Calculated properties

Formula & Space group & System & Method & Remark & Total magnetic moment per atom [μB per atom] \\
\hline
tetragonal VTiBa$_{2}$O$_{6}$ & P4/mmm & - & DFT (PBEsol) & - & 0.06 \\
TaVS5 & Pm & at 6 GPa & DFT (PBE) & - & 0.00 \\
orthorhombic CrS$_{2}$BiO$_{8}$ & Aem2 & - & PBE+U & - & 0.08 \\
rhombohedral FeMn$_{2}$Te$_{3}$ & R$\bar{3}$c & at 2 GPa & revPBE & - & 1.16 \\
MnFe2 & C2/m & -2.25% uniaxial strain along [100] & rSCAN & doubtful & 0.00 \\
hexagonal ReMoTe$_{4}$ & P$\bar{6}$m2 & - & r²SCAN+rVV10 & doubtful: the cell isn't fully relaxed & 0.13 \\
BaCa2Mn2O7 & Cmcm & - & DFT (r2SCAN) & - & 0.00 \\
Cu2PtV2O7 & Imma & - & PBE+U & - & 0.00 \\